Simulation summary

Task: estimate the MACE-MPA-0+D3(BJ) (machine-learned potential) result for the neutral nitrogen vacancy (V(N)) (next to 4 Si) in ordered Ge₀.₅Si₂.₅N₄ [R3̄m, #166] (28-atom cell, from the pure elements).
Answer: formation enthalpy 5.76 eV

Q: What does PET-OMat-S (machine-learned potential) give for a (110) slab of chalcopyrite copper aluminum diselenide [I4̄2d, #122] (5.9 Å film)?
A: The E_surf is 0.32 J/m^2.